DFT results

Ba2VCrO5 (space group Cc, No. 9) by r2SCAN -> largest on-site spin moment 2.680 Bohr magnetons
Sr3Ru2NiO9 (space group Cmcm, No. 63) by PBE+U -> largest on-site spin moment 1.800 Bohr magnetons
Mn2SeTe (space group P-6m2, No. 187) by HSE06 -> largest on-site spin moment 4.388 Bohr magnetons
Ba2Cu2CrO5 (space group Immm, No. 71) by PBE+U -> largest on-site spin moment 3.440 Bohr magnetons
BaSb2Co2O7 (space group C2, No. 5) by PBE+U -> largest on-site spin moment 2.930 Bohr magnetons
V3CrO8 (space group Cmmm), +1.5% biaxial strain in the (001) plane, other dimensions held by HSE06 -> largest on-site spin moment 2.337 Bohr magnetons
Rb2MnSe2 (space group Ibam, No. 72), (100) plane strained biaxially by -1.2% by AM05 -> largest on-site spin moment 4.391 Bohr magnetons
CoCrCl6, 2D sheet, uniaxially strained by +2% along a shortest lattice vector by LDA -> largest on-site spin moment 2.681 Bohr magnetons